* Bi4Ag3Ba2Li in P-4m2: Meep, on r²SCAN WGP extinction ratio at 365 nm 27.1 dB, optical transmission through the wire-grid polarizer (WGP) at 365 nm 65 %
* Mg2Sr3O5 in Immm: r²SCAN mean atomic volume 15 Å³ per atom
* gamma-molybdenum monocarbide: phonons alone in r²SCAN, at 300 K electron MFP at room temperature (r²SCAN, incl. SOC correction if any) 22.5 nm, intrinsic (phonon-limited) resistivity ρ at room temperature 8.43 uOhm cm [measured: MoC (hexagonal): resistivity = 50 μΩ cm]
* Ti2Pr2O5S2 in I4/mmm: HSE06, on the structure from r²SCANh high-frequency dielectric constant (HSE06) 5.64
* Mo2MgO4 in Fd-3m: r²SCAN+U, with HSE06's ε∞ maximum phonon frequency ω_max at Γ (with NAC) 651 1/cm
* cubic perovskite PaRbO3: a photodiode's simulation (drift-diffusion, with HSE06's gap and AMSET on r²SCAN's bands) (remark: for evenly absorbed light, since the calculation absorbs none) photodiode f_3dB 0.79 GHz, photocurrent density at saturation 463.5 A/cm²
* SnRb4O4 in P-1: ensemble Monte Carlo (on r²SCAN's valleys corrected by HSE06) peak electron drift velocity at 600 K 1.057 10⁷ cm/s, applied field at 600 K needed to bring electrons to 90% of their highest drift velocity 520 kV/cm, μe along the field (Monte Carlo, 600 K) 18 cm²/Vs, average energy per electron at 600 K in an electric field of 100 kV/cm 0.085 eV, average electron velocity over the first 50 nm at 100 kV/cm and 600 K 0.18 10⁷ cm/s, electron drift velocity at 100 kV/cm and 600 K 0.18 10⁷ cm/s
* CdCa3O4 in Cmmm: r²SCAN+rVV10 density 4.59 g/cm3, E_hull (compound itself excluded from the hull) 1 meV atom⁻¹, atomisation energy per atom 5.22 eV per atom
* Ni11Zn2O13 in Immm: Boltzmann equation in r²SCAN+U (remark: without scattering by spins) average lattice thermal conductivity at room temperature (r2SCAN+U) 23.32 W/(m·K)
* Zn4MgSe5 in P3m1: G0W0@r²SCAN, before the exciton theoretical G₀W₀ quasiparticle gap (excitonic effects neglected) 2.82 eV
* RuTeSe in P213: an optimally tuned hybrid with spin-orbit coupling theoretical band-gap energy 0.7 eV
* wurtz-stannite CdAg2GeS4(010) surface: r²SCAN surface energy per unit area 0.2 J m⁻²